First-principles data

- LiAlSi2O6 (C222), neutral O vacancy (3-fold site), 40-atom cell, from the pure elements: HSE06 formation energy 6.11 eV
- orthorhombic Zn2MgO3 (No. 31), neutral antisite Zn on the Mg sublattice, 48-atom supercell, referenced to the pure elements: SevenNet-l3i5 (machine-learned potential) formation energy 2.32 eV
- monoclinic Ge5Si (No. 4), neutral Ge vacancy (site 4 of 5), 24-atom supercell, Si-rich conditions: PBEsol formation energy 2.25 eV
- WMoSe2Te2 (Pmm2), neutral Se-on-Te antisite (next to 3 W), 24-atom cell, from the pure elements: LDA (remark: doubtful: it includes the strain energy of another functional's geometry) formation energy -0.58 eV
- rhombohedral WNb3HfC5 (No. 160), neutral C vacancy (site 4 of 5), 40-atom supercell, referenced to the pure elements: r2SCAN formation energy -0.25 eV
- monoclinic In5P3Sb2 (No. 5), neutral In vacancy (site 3 of 3), 40-atom supercell, referenced to the pure elements: r2SCAN+SOC (remark: doubtful: it includes the strain energy of another functional's geometry) formation energy 3.82 eV
- LaNiGa (P63/mmc), neutral Ni vacancy, 24-atom cell, from the pure elements: WC (remark: doubtful: it includes the strain energy of another functional's geometry) formation energy 1.18 eV
- tetragonal TaTi5Sb2 (No. 115), neutral antisite Ta on the Sb sublattice, 32-atom supercell, referenced to the pure elements: HSE06 (remark: doubtful: it includes the strain energy of another functional's geometry) formation energy 0.97 eV